DFT results

a 3-layer stack of InSe in AbbA BccB CaaC stacking, sites lettered from the bottom, anions in capitals, doped by two symmetric gates, carriers at 300 K, atoms held fixed | r2SCAN+rVV10 (remark: not checked against measurements) | carrier density in layer 1 from the bottom normalized to the total of 1×10¹³ electrons/cm²: 0.30 | carrier density in layer 2 from the bottom normalized to the total of 1×10¹³ electrons/cm²: 0.38 | carrier density in layer 3 from the bottom normalized to the total of 1×10¹³ electrons/cm²: 0.32 | carrier density in layer 1 from the bottom normalized to the total of 3×10¹³ electrons/cm²: 0.32 | carrier density in layer 2 from the bottom normalized to the total of 3×10¹³ electrons/cm²: 0.34 | carrier density in layer 3 from the bottom normalized to the total of 3×10¹³ electrons/cm²: 0.34